At the RPBE//rev-vdW-DF2 level, AlHCl adsorbed on Mo(110) (remark: the same calculation in rev-vdW-DF2 missed its lab check; some starts fell apart, so it may be short-lived) shows a formation energy from bulk Al and gaseous HCl of -2.45 eV.
According to r2SCAN+rVV10//rev-vdW-DF2, SiCH₃* on Si-terminated NiSi₂(111) (remark: the same calculation in rev-vdW-DF2 missed its lab check) has a formation energy w.r.t. CH₄(g) + SiH₄(g) + H₂(g) of 0.14 eV.
At the RPBE//rev-vdW-DF2 level, Al(CH3)2 adsorbed on Al-terminated θ-CuAl2(001) precovered with 15.7 Al per nm² (supercell area of 1.46 nm²) (remark: the same calculation in rev-vdW-DF2 missed its lab check on clean surfaces) shows an E_f [reference phases: Al(s), CH₄(g), H₂(g)] of 1.20 eV and a ΔE_ads relative to the clean surface (positive = weaker adsorption) of -0.19 eV.
At the rev-vdW-DF2 level, cyclo[CH2CH2CH2CH2CH] adsorbed on N-terminated ε-TaN(10-11) (remark: this method missed its lab check) shows a formation energy referenced to gas-phase CH₄ and H₂ of 2.58 eV.